Within HSE06, W4Te3S5 (Cm) (remark: doubtful: it includes the strain energy of another functional's geometry) is found to have an energy of mixing from WS2 and WTe2 in the P63/mmc structure of 26.93 meV/atom.